formula, symmetry, functional, K0 [GPa], expt.
Ag₃Pt, "Pm-3m, no. 221", PET-OMAD-S (machine-learned potential), 145, -
W₂RhAl₅, "P4/mmm, no. 123", DFT-PBEsol, 173, -
altaite (PbTe), -, GFN1-xTB (tight binding), 96, bulk modulus = 39.8 GPa
Zr₃HfN₄, "Cmmm, no. 65", DFT-PBEsol, 273, -
SiGe₇, "P-43m, no. 215", DFT-PBEsol, 71, -
VFeP, "F-43m, no. 216", DFT-PBEsol, 235, -
Ta3Mo, P4/mmm, DFT-PBEsol, 224, -
Ba3SrN2Br2, Pm, PET-OMAD-S (machine-learned potential), 40, -